Computed values

MgGa2Al6 (C2/m) was studied in r²SCAN, where its Ga quadrupolar coupling constant CQ (absolute value) equals 9.25 MHz and its highest pure quadrupole resonance frequency of gallium equals 4.62 MHz. Within r2SCAN+U, Li₂CoSi₂O₆ (Fdd2) is found to have a Co quadrupolar coupling constant CQ (absolute value) of 15.4 MHz, a highest pure quadrupole resonance frequency of cobalt of 3.29 MHz, a Vzz at the Si nucleus of -2.86 ×10²¹ V/m² and an EFG asymmetry parameter η at the Si site of 0.72. CrGe2F6 (C2/c) was studied in r2SCAN+U+rVV10, where its Ge quadrupolar coupling constant CQ (absolute value) equals 93.5 MHz and its highest pure quadrupole resonance frequency of germanium equals 15.4 MHz. K₃Sc₃HfSe₈ (R-3m) was studied in r2SCAN+rVV10, where its Sc quadrupolar coupling constant CQ (absolute value) equals 1.63 MHz, its highest pure quadrupole resonance frequency of scandium equals 0.339 MHz, its Vzz at the Hf nucleus equals 0.21 ×10²¹ V/m², its EFG asymmetry parameter η at the Hf site equals 0.00, its Hf quadrupolar coupling constant CQ (absolute value) equals 17.2 MHz and its highest pure quadrupole resonance frequency of hafnium equals 3.70 MHz. Ca₅MgCu (P4/mmm) was studied in r²SCAN, where its Cu quadrupolar coupling constant CQ (absolute value) equals 14.9 MHz and its highest pure quadrupole resonance frequency of copper equals 7.44 MHz. layered perovskite Na₂La₂Ti₃O₁₀ was studied in r²SCAN, where its La quadrupolar coupling constant CQ (absolute value) equals 11.4 MHz and its highest pure quadrupole resonance frequency of lanthanum equals 2.43 MHz. ScZr₂Rh (Immm) was studied in r²SCAN, where its Zr quadrupolar coupling constant CQ (absolute value) equals 36.9 MHz, its highest pure quadrupole resonance frequency of zirconium equals 10.8 MHz, its Vzz at the Rh nucleus equals -5.97 ×10²¹ V/m² and its EFG asymmetry parameter η at the Rh site equals 0.08. MnCo₂Zn (P4/mmm) was studied in r²SCAN, where its Co quadrupolar coupling constant CQ (absolute value) equals 26.1 MHz, its highest pure quadrupole resonance frequency of cobalt equals 5.59 MHz, its Vzz at the Zn nucleus equals -1.55 ×10²¹ V/m², its EFG asymmetry parameter η at the Zn site equals 0.00, its Zn quadrupolar coupling constant CQ (absolute value) equals 4.59 MHz and its highest pure quadrupole resonance frequency of zinc equals 1.38 MHz. Within r²SCAN, Sr₂PdAuN (P4/mmm) is found to have a N quadrupolar coupling constant CQ (absolute value) of 0.841 MHz and a highest pure quadrupole resonance frequency of nitrogen of 0.631 MHz. Cs3NaU3Se8 (R-3m) was studied in r2SCAN+rVV10, where its Na quadrupolar coupling constant CQ (absolute value) equals 0.775 MHz and its highest pure quadrupole resonance frequency of sodium equals 0.387 MHz. Within r²SCAN, La2Ag3ZnGa4 (P-4m2) is found to have a Zn quadrupolar coupling constant CQ (absolute value) of 6.96 MHz and a highest pure quadrupole resonance frequency of zinc of 2.09 MHz. Within r2SCAN+U, Sr2CoRhO6 (C2/m) is found to have a Co quadrupolar coupling constant CQ (absolute value) of 123 MHz, a highest pure quadrupole resonance frequency of cobalt of 26.2 MHz, a Vzz at the Rh nucleus of -4.47 ×10²¹ V/m² and an EFG asymmetry parameter η at the Rh site of 0.05. MoCrNi2 (I4/mmm) was studied in r²SCAN, where its Cr quadrupolar coupling constant CQ (absolute value) equals 0.817 MHz, its highest pure quadrupole resonance frequency of chromium equals 0.409 MHz and its Vzz at the Ni nucleus equals 0.03 ×10²¹ V/m². Mg₄Rh₃Cu (I4/mmm) was studied in r²SCAN, where its Cu quadrupolar coupling constant CQ (absolute value) equals 5.58 MHz and its highest pure quadrupole resonance frequency of copper equals 2.79 MHz. Within r2SCAN+U, BaCu₂F₆ (C2/m) is found to have a Cu quadrupolar coupling constant CQ (absolute value) of 130 MHz and a highest pure quadrupole resonance frequency of copper of 64.8 MHz. La₆NiRu₂Cl₃ (C2/m) was studied in r2SCAN+rVV10, where its Ru quadrupolar coupling constant CQ (absolute value) equals 66.4 MHz and its highest pure quadrupole resonance frequency of ruthenium equals 19.9 MHz. Ba₂Al (I4/mmm) was studied in r2SCAN+rVV10, where its Al quadrupolar coupling constant CQ (absolute value) equals 2.16 MHz and its highest pure quadrupole resonance frequency of aluminum equals 0.648 MHz. Within r²SCAN, CaTaNi10 (Pmmm) is found to have a Ta quadrupolar coupling constant CQ (absolute value) of 2418 MHz and a highest pure quadrupole resonance frequency of tantalum of 516 MHz. RbBe₂UCl₈ (R-3) was studied in r2SCAN+U, where its Be quadrupolar coupling constant CQ (absolute value) equals 0.485 MHz and its highest pure quadrupole resonance frequency of beryllium equals 0.243 MHz. CaIrIn (P-62m) was studied in r²SCAN, where its In quadrupolar coupling constant CQ (absolute value) equals 46.1 MHz and its highest pure quadrupole resonance frequency of indium equals 7.63 MHz. Bi₂CuMnS₅ (Cmc2₁) was studied in r²SCAN, where its Mn quadrupolar coupling constant CQ (absolute value) equals 5.34 MHz and its highest pure quadrupole resonance frequency of manganese equals 1.47 MHz. Within r²SCAN, BaMg₂PtGe (I4mm) is found to have a Mg quadrupolar coupling constant CQ (absolute value) of 4.16 MHz, a highest pure quadrupole resonance frequency of magnesium of 1.20 MHz, a Vzz at the Ge nucleus of 6.42 ×10²¹ V/m², an EFG asymmetry parameter η at the Ge site of 0.00, a Ge quadrupolar coupling constant CQ (absolute value) of 30.4 MHz and a highest pure quadrupole resonance frequency of germanium of 5.07 MHz. Ca₂CrZrO₆ (P2₁/c) was studied in r2SCAN+U, where its Cr quadrupolar coupling constant CQ (absolute value) equals 31.4 MHz, its highest pure quadrupole resonance frequency of chromium equals 15.7 MHz, its Vzz at the Zr nucleus equals -4.70 ×10²¹ V/m², its EFG asymmetry parameter η at the Zr site equals 0.60, its Zr quadrupolar coupling constant CQ (absolute value) equals 20.0 MHz and its highest pure quadrupole resonance frequency of zirconium equals 5.65 MHz. SrMgRu₂Ge₂ (P4mm) was studied in r²SCAN, where its Mg quadrupolar coupling constant CQ (absolute value) equals 1.16 MHz, its highest pure quadrupole resonance frequency of magnesium equals 0.349 MHz, its Vzz at the Ru nucleus equals 6.35 ×10²¹ V/m², its EFG asymmetry parameter η at the Ru site equals 0.36, its Ru quadrupolar coupling constant CQ (absolute value) equals 70.6 MHz and its highest pure quadrupole resonance frequency of ruthenium equals 20.7 MHz.